IrNi5 (space group Cm, #8), (0 1 0)-oriented surface, 7.6 Å slab
functional: PBEsol
workfunction: 4.75 eV